At the PBE level, hexagonal MoP ((0001) plane strained biaxially by +2%) shows a density of states within about 0.2 eV of the Fermi level of 0.475 states/eV per atom, a mean Fermi velocity of 5.313 10⁵ m/s, an energy relative to the unstrained cell of 12.68 meV/atom and a mean in-plane stress, positive in tension of 6.842 GPa.